Calculated properties

| Formula | Symmetry | System | Functional | Remark | Result | experimental value |
|---|---|---|---|---|---|---|
| ordered Mg0.2Hg0.8Se | I-4m2, #119 | - | r2SCAN+rVV10 | - | bulk modulus 50 GPa | - |
| C3PTa4 (0001) surface | P63/mmc, #194 | - | r2SCAN+rVV10 | - | work function 5.51 eV | - |
| sodium calcium niobium oxide (NaCa3Nb4O12) | Pm, #6 | - | r2SCAN | - | least plasma energy over polarisations 3.71 eV; ratio of the second-greatest to the greatest of the three principal plasma energies 0.98; share of sunlight that a flat surface absorbs 53 %; transmittance of daylight through a film 10 nm thick 96 %; plasmonic quality −ε1/ε2 at 633 nm 0.00; reflectance at 633 nm 19 % | - |
| palladium sulfide (Pd3S) | Cmcm, #63 | - | r2SCAN | - | magnetic moment 0.00 μB/atom | - |
| chalcopyrite MgN2Si | - | - | r2SCAN+rVV10 | - | density 3.17 g/cm³; energy above competing phases 33 meV/atom; cohesive energy 5.45 eV/atom | MgN2Si (Pna21): density 3.12 g/cm³ (X-ray density, X-ray powder diffraction) |
| Ba3Br2SiTe4 | Cmc21, #36 | - | HSE06 | - | theoretical band gap 2.45 eV | - |
| Ag3Cu8AuO6 | C2/m | (20-3) surface | r2SCAN+U | - | ionization potential 5.56 eV | - |
| neodymium scandium telluride (NdScTe6) | C2/m, #12 | - | r2SCAN+rVV10 | - | volume 29.7 Å³/atom | - |
| barium strontium silicide (BaSrSi) | Pnma, #62 | temperature: 300 | r2SCAN | - | lattice thermal conductivity along c at 300 K by the Boltzmann equation in r2SCAN 1.30 W/(m K) | - |
| Mg4CdZnN4 | P4/mmm | - | r2SCAN | - | volume 16.6 Å³/atom | - |
| intermetallic Pd3CuIn4 | Im-3m, #229 | - | r2SCAN | - | formation energy -0.41 eV/atom | - |
| beryllium aluminum selenide (BeAl2Se4) | Fd-3m, #227 | - | PBEsol | - | density 4.66 g/cm³; energy above competing phases 27 meV/atom | - |
| copper rhodium selenide (CuRhSe4) | P21/c, #14 | - | r2SCAN | - | bulk modulus 91 GPa | - |
| zinc beryllium nitride (ZnBe2N2) | R-3m, #166 | - | r2SCAN | without LO-TO splitting | highest zone-center phonon 856 cm-1 | - |
| AgAlP2Se6 | P-31c, #163 | - | HSE06 | - | formation energy -0.40 eV/atom | - |
| barium zinc oxide (Ba3Zn7O10) | Cmc21, #36 | - | r2SCAN | - | least principal strain coefficient in a field along the polar axis -35.6 pC/N; largest coupling of a shear thickness vibration 55.1 %; largest transverse coefficient e31,f of a clamped film 4.40 C/m²; largest harvesting figure e31,f²/ε 77.5 GPa | - |
| MgS8SbSc3Zn | P21/m, #11 | - | G₀W₀@r2SCAN | - | complexity factor of the holes by G0W0 3.4; hole mass by G0W0, in the lightest direction 0.84 mₑ; hole mass by G0W0, in the heaviest direction 6.48 mₑ; assured complexity factor of the holes by G0W0 3.4; assured density-of-states mass of the holes by G0W0 3.95 mₑ | - |
| zinc manganese oxide (ZnMn3O7) | P63, #173 | - | HSE06 | - | theoretical band gap 3.33 eV | - |
| AuBaSbTe3 | P21/c, #14 | - | r2SCAN | - | density 6.98 g/cm³; energy above competing phases 53 meV/atom; cohesive energy 3.21 eV/atom | - |
| Cs2AgNbTe4 | Fddd | - | r2SCAN | - | formation energy -0.85 eV/atom | - |
| ordered In0.25Al0.75P (1 0 0) surface | Pmn21, #31 | - | r2SCAN | - | surface energy 0.86 J/m2 | - |
| promethium magnesium copper germanide (PmMg2Cu4Ge4) | I4/mmm, #139 | - | r2SCAN | - | volume 16.8 Å³/atom | - |
| zinc beryllium sulfide (Zn3BeS4) | P-43m, #215 | temperature: 300 | r2SCAN | - | lattice thermal conductivity along c at 300 K by the Boltzmann equation in r2SCAN 17.96 W/(m K) | - |
| vanadium boride (V3B8) | Fmmm, #69 | (0 1 1) face | r2SCAN | - | work function 4.28 eV | - |
| indium oxide (In3O) | I4/mmm, #139 | - | r2SCAN | - | formation energy -0.75 eV/atom | - |
| Al3CCaN3OSi | R3m, #160 | - | r2SCAN | - | magnetic moment 0.00 μB/atom | - |
| thorium protactinium carbide (Th3PaC4) | Cmmm, #65 | - | PBEsol | - | logarithmic mean energy of the phonons that couple 23.5 meV; London penetration depth without defects 62 nm; coherence length without defects 18 nm; spread of the superconducting gap over the Fermi surface 16 %; product of λ and the phonons' mean square energy 825 meV² | - |
| ordered KTa0.5Nb0.5O3 | R3m, #160 | - | DD-RSH-CAM with spin-orbit coupling | - | theoretical excess of the least direct gap over the band gap by DD-RSH-CAM 0.00 eV | - |
| lanthanum tin germanide (La4Sn5Ge2) | P2/m, #10 | - | r2SCAN | - | density 6.85 g/cm³; energy above competing phases 6 meV/atom; cohesive energy 4.38 eV/atom; states at Fermi level 0.39 per eV per atom | - |
| intermetallic Ta2NbRh | Fm-3m, #225 | - | r2SCAN | - | density 13.92 g/cm³; energy above competing phases 56 meV/atom; cohesive energy 7.24 eV/atom; states at Fermi level 0.49 per eV per atom | - |
| BaSnIr2O6 | C2/m | - | HSE06 | - | volume 15.6 Å³/atom | - |
| CuGaHgTe4Zn | I-4, #82 | temperature: 900, bands: hse06, carriers: holes, doping: 19 | AMSET without the carriers' screening of phonons (r2SCAN's bands fitted to HSE06's, with spin-orbit coupling) | - | Seebeck coefficient with 10¹⁹ holes per cm³ at 900 K by AMSET 400 μV/K; peak power factor with holes at 900 K by AMSET 22.1 μW/(cm K²); peak power factor with holes at 900 K by AMSET along the best axis 22.8 μW/(cm K²); ratio of the best axis's peak power factor with holes at 900 K by AMSET to the worst axis's at that doping 1.1; peak figure of merit with holes at 900 K for an assumed lattice 1.03 | - |